| Formula | Case | Method | Remark | net per-cycle Pt growth at 200 °C [atoms/nm²] | net per-cycle Si growth at 200 °C [atoms/nm²] | net per-cycle Pt growth at 300 °C [atoms/nm²] | net per-cycle Si growth at 300 °C [atoms/nm²] | net per-cycle Pt growth at 400 °C [atoms/nm²] | net per-cycle Si growth at 400 °C [atoms/nm²] |
|---|---|---|---|---|---|---|---|---|---|
| thermal ALD of PtSi on Si-terminated PtSi(011) (axes b < a < c) from PtF6, then SiH3N(CH3)2 | doses: 10 Pa for 2 s then 100 Pa for 10 s, with 5 s purges | a mean-field microkinetic model on optB88-vdW//rev-vdW-DF2 (worse than guessing on published processes) | this model missed its lab check; some by-products' volatility is assumed; saturation is unsure, as dense layers rebuild the surface; self-limited growth; the amount may depend on the film's assumed reach | 5.8 | 5.8 | 9.2 | 9.2 | 9.7 | 9.7 |